Relaxed structures from a DFT study of the aqueous cleavage of the Sc-O bond of ScCl2(H2O)-OSc(OH)2(H2O) (a cluster model of Sc2O3) by OH⁻; 3 further explicit waters, hydrolysis

They can include metastable forms and fragments. Learned potentials proposed many of the starting structures.

The reactants' complex (2 Cl, 13 H, 9 O and 2 Sc atoms, charge -1, singlet), relaxed in B3LYP-D4 in a continuum of water:
26
pbc="F F F"
O -0.779 2.195 1.063
Sc 1.119 1.593 0.786
O 1.695 2.113 -1.035
O 2.394 2.181 2.138
O 0.824 -0.432 0.868
Sc -1.026 -1.451 0.712
O -1.558 0.191 -0.691
Cl -3.39 -2.292 0.739
Cl -0.216 -2.92 2.564
O -0.485 -2.597 -0.822
O -1.797 0.067 2.219
O 0.186 0.573 -2.675
O 1.329 -1.941 -2.627
H -1.084 3.106 1.17
H 2.582 2.387 -1.304
H 2.251 2.311 3.085
H 1.449 -0.928 1.419
H 0.656 -0.293 -2.725
H -0.943 0.294 -1.478
H 2.189 -1.926 -2.183
H -2.76 0.087 2.334
H -1.522 0.985 1.921
H 0.799 1.162 -2.158
H -1.521 1.062 -0.232
H 0.675 -2.237 -1.924
H -1.066 -3.29 -1.165

The products' complex (2 Cl, 13 H, 9 O and 2 Sc atoms, charge -1, singlet), relaxed in B3LYP-D4 in a continuum of water:
26
pbc="F F F"
O 1.78 2.932 2.546
Sc 1.066 1.413 1.543
O -0.729 0.799 2.152
O 2.133 -0.271 1.662
O 0.859 1.843 -0.432
Sc -0.752 -2.005 -1.018
O 0.731 -0.487 -1.628
Cl -2.085 -3.73 0.195
Cl 0.699 -3.573 -2.314
O -1.998 -1.654 -2.501
O 0.544 -2.143 0.794
O -1.736 -0.357 0.016
O -1.667 1.984 -1.372
H 2.605 3.04 3.038
H -1.376 1.327 2.64
H 3.036 -0.367 1.328
H 1.47 2.454 -0.869
H -1.382 0.016 0.883
H 1.629 -0.797 -1.814
H -1.625 1.843 -2.33
H 1.19 -1.436 1.126
H 0.174 -2.579 1.576
H -1.852 0.444 -0.556
H 0.817 0.418 -1.185
H -0.716 2.03 -1.077
H -2.814 -1.145 -2.402

The products' complex (2 Cl, 13 H, 9 O and 2 Sc atoms, charge -1, singlet), relaxed in B3LYP-D4 in a continuum of water:
26
pbc="F F F"
O 1.898 2.715 2.373
Sc 0.846 1.543 1.148
O -1.023 0.895 1.619
O 1.665 -0.263 1.599
O 1.291 1.401 -0.831
Sc -0.858 -2.234 -1.175
O 0.742 -0.882 -1.816
Cl 0.569 -4.014 -2.191
Cl -2.376 -3.778 0.087
O -1.997 -1.973 -2.771
O 0.262 -2.214 0.738
O -1.816 -0.439 -0.414
O -0.086 3.573 0.553
H 2.509 2.316 3.008
H -1.708 1.522 1.889
H 2.608 -0.433 1.472
H 1.106 2.13 -1.439
H -1.522 0.103 0.411
H 1.586 -1.289 -2.062
H -0.841 3.553 -0.056
H -0.164 -2.619 1.507
H 0.844 -1.439 1.085
H -2.189 0.186 -1.053
H 0.957 0.051 -1.43
H -0.359 4.152 1.282
H -1.946 -2.564 -3.534

The reactants' complex (2 Cl, 13 H, 9 O and 2 Sc atoms, charge -1, singlet), relaxed in B3LYP-D4 in a continuum of water:
26
pbc="F F F"
O -0.66 1.569 -1.122
Sc 1.216 1.17 0.04
O 2.298 1.488 -1.608
O 2.738 0.903 1.298
O 0.694 -0.854 -0.156
Sc -1.137 -1.893 0.014
O -0.243 1.33 1.756
Cl -3.325 -3.169 0.079
Cl 0.217 -3.71 1.233
O -0.486 -3.202 -1.775
O -1.636 -0.808 1.652
O 1.159 3.433 0.358
O -1.852 -0.65 -1.447
H -0.531 2.004 -1.977
H 3.255 1.622 -1.569
H 2.628 0.66 2.227
H 1.414 -1.43 0.143
H 0.867 3.751 1.228
H -0.842 0.496 1.782
H -2.813 -0.589 -1.539
H -2.548 -0.774 1.971
H -1.194 0.707 -1.306
H 1.978 3.917 0.163
H 0.158 1.403 2.635
H -1.095 -3.253 -2.529
H -0.26 -4.12 -1.552
